Calculations on SnAu₈ (Immm) with r2SCAN meta-GGA yield a perceptual lightness L* of 86, an a* of 4, a yellowness (b*) of 14 and a C* of 14.